Calculated properties

Cd1 F4 N4 Zn1 in C2/m by rVV10 (remark: doubtful: the cell isn't fully relaxed) => bulk modulus K 24 GPa
C1 In2 Mg6 in P4/mmm by PBEsol => bulk modulus K 52 GPa
Co9 Ta2 Ti1 in P-3m1 by EAM (force field) => bulk modulus K 195 GPa
RhPt2Al2 in P-3m1 by HSE06 => bulk modulus K 190 GPa
Ag1 As1 Cl6 Fr2 in Fm-3m by PET-MAD-S 1.6+D3(BJ) (machine-learned potential) => bulk modulus K 36 GPa
Ag1 Al1 O4 Zn2 in I-42m by PET-OMat-S (machine-learned potential) => bulk modulus K 121 GPa
Cs1 Ga1 Te2 in P-1 by r2SCAN => bulk modulus K 11 GPa
FePb2 in I4/mcm by r2SCAN => bulk modulus K 59 GPa
Cu3 S3 Se1 V1 in R3m by MACE-MPA-0 (machine-learned potential) => bulk modulus K 41 GPa
Ag2 Al1 Ga1 Se2 Te2 in C2 by PET-MAD-S 1.6 (machine-learned potential) => bulk modulus K 47 GPa
HfSc3Ir2 in Fmm2 by SevenNet-0 (machine-learned potential) => bulk modulus K 110 GPa
Ir1 Mo2 Rh1 in P4/mmm by PET-MAD-S 1.6 (machine-learned potential) => bulk modulus K 248 GPa
H2 Hf2 Pt1 in I4/mmm by HSE06 => bulk modulus K 168 GPa
Co4 Ir1 in R-3m by PET-OMat-S (machine-learned potential) => bulk modulus K 206 GPa
IrNiGe4 in P4/mmm by MACE-MPA-0 (machine-learned potential) => bulk modulus K 125 GPa
Ba1 Ga1 Ge1 Zn2 in I4mm by SevenNet-0 (machine-learned potential) => bulk modulus K 44 GPa
HfTiB4 in Pmmm by HSE06 => bulk modulus K 264 GPa
Zr2Mo2CN in P2/m by SevenNet-0 (machine-learned potential) => bulk modulus K 209 GPa
As2 Ge2 O1 in Cmc21 by SevenNet-l3i5 (machine-learned potential) => bulk modulus K 18 GPa
Ba2 Cl2 Si1 Sr1 in Immm by optB88-vdW => bulk modulus K 25 GPa
B2 N1 P1 in I-42d by PBEsol => bulk modulus K 243 GPa
Mg2Al2Se3Te2 in P-3m1 by PET-OMAD-S+D3(BJ) (machine-learned potential) => bulk modulus K 41 GPa
Ca1 K2 S4 Sn2 in C2/m by PBEsol => bulk modulus K 20 GPa
Ba1 F6 W1 in R-3m by PBEsol (remark: doubtful: it relaxed to a cell whose proportions differ from the given one's by over 8%) => bulk modulus K 56 GPa